Computed values

A surface O atom (bonded to 2 Al, and to Hf of the adsorbate; accepting an H bond from O; level with the adsorbate-free surface's top heavy atom) beside the adsorbed product of the step O-H* + Hf(NEtMe)4 → O-Hf(NEtMe)3* + HNEtMe on hydroxylated α-Al2O3(0001) (15.3 bridging OH/nm²) (areal coverage of 0.73 per square nanometer) was studied in PBEsol ΔSCF on r2SCAN+rVV10 geometries (remark: its lab check passed, but had no case like this; the product may have lower forms), where its O 1s core-level binding energy (CLBE, from the surface's pre-adsorption vacuum level, aligned to one measured peak) equals 533.45 eV and its O 1s core-level shift with respect to the substrate line equals -0.89 eV.
Within HISS, Fe_Si in beta-Si3N4 (overall spin moment 4 μB when the defect charge is 0, 5 μB when it is -1) (remark: the spin is unsure; may be a broken-symmetry spin state; such values missed their lab check) is found to have an energy released on relaxing charge state 0 from the equilibrium geometry of charge state -1 to its own of 0.80 eV, a Huang-Rhys parameter for charge state 0, from the relaxed geometry of charge state -1 of 11, a 1D effective phonon energy ħΩ, charge 0, 0/-1 CCD of 64 meV, an energy released on relaxing charge state -1 from the equilibrium geometry of charge state 0 to its own of 0.89 eV, a Huang-Rhys parameter for charge state -1, from the relaxed geometry of charge state 0 of 11 and a 1D effective phonon energy ħΩ, charge -1, 0/-1 CCD of 73 meV.
polar o-HfO2 (Pca2_1) with a cation sublattice that is 12.5% Mo and 6.25% vacant, the vacancies compensating the Mo (at zero stress, one Hf26Mo4O64 SQS realization, spatially uniform switching, roles of polar and spacer layers exchanged) was studied in r2SCAN+rVV10, where its V/N_cation at the transition state equals 34.88 Å^3 and its calculated band-gap energy (at the transition state) equals 2.62 eV.
Within r²SCAN, a Zn atom (bonded to 5 O; to 4 O without the defect; 3.94 Å from the defect) at interstitial H (charge -1; as a hydroxyl; nearest metals In at 2.6 Å, In at 2.6 Å, Ga at 2.7 Å, Ga at 2.8 Å and In at 2.8 Å) in low-density a-InGaZnO4 (ρ = 5.24 g/cm³) (remark: not checked against measurements; a learned potential made the glass; metals trap two of the electrons, and in HSE06 such forms are almost never as stable as charge +1; without the cell's charged background, about 0.2 eV higher per unit of positive charge; with the core hole its sign may differ) is found to have an initial-state ΔBE(Zn 1s) vs. the Zn mean in the defect-free film of 0.14 eV and an initial-state ΔBE(Zn 1s) vs. the same atom without the defect of -0.06 eV.